{"formula": "AlGa₂InMn₂", "sg": "Pmm2, No. 25", "case": "Pmm2 ordering, 100% unlike pairs", "xc": "HSE06", "remark": "doubtful: it includes the strain energy of another functional's geometry", "energy relative to the Amm2 order [meV/atom]": 4.289}
{"formula": "CdPb₃SSe₃", "sg": "Imm2, No. 44", "case": "Imm2 ordering, 50% unlike pairs", "xc": "LDA", "remark": "doubtful: it includes the strain energy of another functional's geometry", "energy relative to the Amm2 order [meV/atom]": 10.25}
{"formula": "Al₃As₂GaPSb", "sg": "Imm2, No. 44", "case": "Imm2 ordering, 50% unlike pairs", "xc": "HSE06", "energy relative to the Amm2 order [meV/atom]": 14.29}
{"formula": "GeNb₂Si₂TaTi₃", "sg": "Ima2, No. 46", "xc": "revTPSS", "remark": "doubtful: it includes the strain energy of another functional's geometry", "energy relative to the Amm2 order [meV/atom]": -0.193}
{"formula": "Ag₂Ge₃HgYb₃", "sg": "Imm2, No. 44", "xc": "HSE12s", "remark": "doubtful: it includes the strain energy of another functional's geometry", "energy relative to the Amm2 order [meV/atom]": 0.647}
{"formula": "Cd₃HgS₃Se", "sg": "Imm2, No. 44", "xc": "HSE06", "energy relative to the Amm2 order [meV/atom]": 4.505}
{"formula": "PbPt₃SbZn", "sg": "P1, No. 1", "xc": "HSE06", "remark": "doubtful: it includes the strain energy of another functional's geometry", "energy relative to the Amm2 order [meV/atom]": -6.360}
{"formula": "Al₃HfNiPt₂Zr₂", "sg": "Ima2, No. 46", "xc": "r²SCAN", "remark": "doubtful: the cells may differ in a second way, such as a distortion that only some of them made, so their differences needn't come from the stated change", "energy relative to the Amm2 order [meV/atom]": -5.334}
{"formula": "Ba2Mg6Si2Ge", "sg": "Ima2", "xc": "HSEsol", "remark": "doubtful: it includes the strain energy of another functional's geometry", "energy relative to the Amm2 order [meV/atom]": 0.037}
{"formula": "Br₄ClIZr₂", "sg": "Cm, No. 8", "case": "Cm ordering, 67% unlike pairs", "xc": "rev-vdW-DF2", "remark": "doubtful: it relaxed to a cell whose proportions differ from the given one's by over 8%", "energy relative to the Amm2 order [meV/atom]": 1.375}
{"formula": "As₂GaIn₃P₂", "sg": "Cmm2, No. 35", "xc": "OFR2", "remark": "doubtful: it includes the strain energy of another functional's geometry", "energy relative to the Amm2 order [meV/atom]": -7.069}
{"formula": "InGaB2P4", "sg": "C2", "case": "C2 order", "xc": "HSE06", "energy relative to the Amm2 order [meV/atom]": -9.468}
{"formula": "BGa₂InP₄", "sg": "Imm2, No. 44", "xc": "sX-LDA", "remark": "doubtful: it includes the strain energy of another functional's geometry", "energy relative to the Amm2 order [meV/atom]": -24.67}
{"formula": "GeK₂Rb₂SiZn₂", "sg": "Cm, No. 8", "case": "Cm ordering, 50% unlike pairs", "xc": "PET-MAD-S 1.6 (machine-learned potential)", "energy relative to the Amm2 order [meV/atom]": -0.063}
{"formula": "B₂MoV", "sg": "Cc, No. 9", "xc": "GAM", "remark": "doubtful: it includes the strain energy of another functional's geometry", "energy relative to the Amm2 order [meV/atom]": 19.11}
{"formula": "BaSrCu3O5", "sg": "C2/m", "case": "C2/m order with 80% unlike pairs", "xc": "SevenNet-l3i5 (machine-learned potential)", "energy relative to the Amm2 order [meV/atom]": -1.786}
{"formula": "WMo2CrC4", "sg": "Cm", "xc": "SCAN+rVV10", "remark": "doubtful: it includes the strain energy of another functional's geometry", "energy relative to the Amm2 order [meV/atom]": -1.880}
{"formula": "Cd₂Hg₂SeTe₃", "sg": "Ima2, No. 46", "xc": "TM", "remark": "doubtful: it includes the strain energy of another functional's geometry", "energy relative to the Amm2 order [meV/atom]": 6.823}
{"formula": "FeGaRu", "sg": "P2₁/m, No. 11", "xc": "HSE06", "remark": "doubtful: it includes the strain energy of another functional's geometry", "energy relative to the Amm2 order [meV/atom]": -70.27}
{"formula": "B₂NP", "sg": "P-6m2, No. 187", "case": "Pmm2 ordering, 0% unlike pairs", "xc": "PET-OMAD-S (machine-learned potential)", "remark": "doubtful: it includes the strain energy of another functional's geometry", "energy relative to the Amm2 order [meV/atom]": 409.0}
{"formula": "Ta3NbRu2", "sg": "P-1", "xc": "OFR2", "remark": "doubtful: it includes the strain energy of another functional's geometry", "energy relative to the Amm2 order [meV/atom]": -1.551}
{"formula": "Zr2Ti2Fe2As3", "sg": "P1", "xc": "r²SCAN+rVV10", "remark": "doubtful: it includes the strain energy of another functional's geometry", "energy relative to the Amm2 order [meV/atom]": 23.08}
{"formula": "GaAl3P2As2", "sg": "C2", "xc": "PBEsol", "energy relative to the Amm2 order [meV/atom]": -0.037}
{"formula": "As₃BiGa₄", "sg": "Amm2, No. 38", "case": "ordered, space group Pm", "xc": "GFN1-xTB (tight binding)", "energy relative to the Amm2 order [meV/atom]": 0.001}